Calculated properties

crystal & space group & method & shear modulus [GPa] & Young's modulus [GPa] \\
\hline
AlGe5Mn6Sc & #187 & r²SCAN & 83 & 195 \\
AsRh4Zn3 & #123 & r2SCAN+rVV10 & 81 & 215.4 \\
Mg2NSn & #194 & r²SCAN & 27 & 73 \\
Th2NbB6C3 & P6/mmm & GGA-PBEsol & 177 & 420 \\
DyMg & Pm-3m & r²SCAN & 22 & 56 \\
FeGa3Mn2 & #12 & r²SCAN & 64 & 162 \\
cobalt bloom (Co3(AsO4)2·8H2O) & - & r2SCAN+U+rVV10 & 28 & 71 \\
BeMgTe2 & #122 & r2SCAN+rVV10 & 23 & 59 \\